Simulation summary

iridium platinum silicide IrPt2Si4 (#12)
functional: r2SCAN
mean distance from the Si site to its 5 nearest neighbours: 2.467 Å